First-principles data

Sc4Co2PdZn (R-3m), no spin; DFT (PBEsol); calculated energy gap 0.00 eV
Sr$_{3}$GeO$_{5}$ (P-43m); DFT (PBEsol); calculated energy gap 2.31 eV
C$_{5}$H$_{5}$Cl$_{3}$Zr (P2$_{1}$/m), at 1.5 GPa; DFT (LDA); calculated energy gap 3.25 eV
RhRb$_{3}$H$_{6}$ (Fm-3m), at 3 GPa; hybrid DFT (HSE06); calculated energy gap 4.84 eV
3R-TaS2 (R3m), +0.5% biaxial strain in the (0001) plane; DFT (LDA); calculated energy gap 0.00 eV
K2BaSnI6 (R3, No. 146), pressurized to 1 GPa; SCAN0; calculated energy gap 4.45 eV
Ni5AlSe2 (I4/mmm), +2.25% biaxial strain in the (001) plane; PBEsol+DMFT; calculated energy gap 0.00 eV
Sn$_{5}$MgSe$_{6}$ (C2/m); hybrid DFT (HSE06); calculated energy gap 0.50 eV